First-principles data

HSE06 with PBE spin-orbit shift and PBE potential alignment predicts that the cation-first junction between Ga3InAs4 and underlying GaAs held at +0% strain (remark: positive if it keeps its carrier in the second material) has a ΔEc of -0.245 eV.
HSE06, with the vacuum from r2SCAN+rVV10 gives HgThAs2O8(100) (space group I-4m2) a HSE06 ionization potential of 8.47 eV and a HSE06 electron affinity of 4.65 eV.